Simulation summary

[DFT (r2SCAN)] potassium manganese zinc arsenide KMnZnAs2 (I-4m2), (001) surface plane: work function φ = 2.05 eV
[DFT (r2SCAN)] V2Ru intermetallic (I4/mmm), (103) surface plane: work function φ = 4.67 eV
[DFT (r2SCAN)] Bi6RuO12 (P-1), (10-1) surface: work function φ = 4.53 eV
[DFT (r2SCAN)] tungsten cobalt silicide W2Co3Si (P63/mmc), (11-22) surface plane: work function φ = 4.48 eV
[DFT (r2SCAN)] NiP (Cmc21), (100) surface, no spin: work function φ = 5.12 eV
[DFT (r2SCAN)] ZrNi2Si2 (I4/mmm), (103) surface, no spin: work function φ = 4.44 eV
[DFT (r2SCAN)] Zr3Re5Os intermetallic (R-3), (11-20) surface plane: work function φ = 3.88 eV
[DFT (r2SCAN)] BaSrRu2Rh2As4 (P-4m2), (001) surface: work function φ = 1.54 eV
[DFT (r2SCAN)] Hf2ZrN (Cmmm), (100) surface: work function φ = 4.09 eV
[DFT (r2SCAN)] titanium cobalt aluminum silicide Ti2CoAl2Si (Cmcm), (110) surface plane: work function φ = 3.90 eV
[r²SCAN+rVV10] Pd4Pt4Bi intermetallic (I4/mmm), (110) surface plane: work function φ = 4.57 eV
[DFT (r2SCAN)] Ta2Ru4SnGe (P4/mmm), (113) surface: work function φ = 4.21 eV
[DFT (r2SCAN)] Mo2GeC (P63/mmc), (10-13) surface plane: work function φ = 4.60 eV
[DFT (r2SCAN)] vanadium cadmium carbide V2CdC (P-3m1), (0001) surface plane: work function φ = 4.49 eV
[DFT (r2SCAN)] Ti9O2N4 (P-3c1), (11-23) surface plane: work function φ = 3.95 eV
[DFT (r2SCAN)] Mg2Cu intermetallic (Fddd), (115) surface plane: work function φ = 3.89 eV
[r²SCAN+rVV10] lanthanum antimonide La2Sb (I4/mmm), (105) surface plane: work function φ = 2.96 eV
[DFT (r2SCAN)] sodium hafnium nitride Na2Hf3N4 (R-3m), (0001) surface plane: work function φ = 3.59 eV
[DFT (r2SCAN)] niobium nickel arsenide NbNi4As2 (P42/mnm), (101) surface plane, non-spin-polarized: work function φ = 4.43 eV
[DFT (r2SCAN)] MnFe5Al2 (P-4m2), (001) surface: work function φ = 3.69 eV
[DFT (r2SCAN)] TaNTe (P4/nmm), (001) surface plane: work function φ = 5.28 eV
[DFT (r2SCAN)] TaRhPt intermetallic (Pnma), (010) surface plane: work function φ = 4.84 eV
[DFT (r2SCAN)] AuIn intermetallic (Fm-3m), (210) surface plane: work function φ = 4.31 eV
[DFT (r2SCAN)] protactinium germanide Pa3Ge (I-42m), (210) surface plane: work function φ = 3.40 eV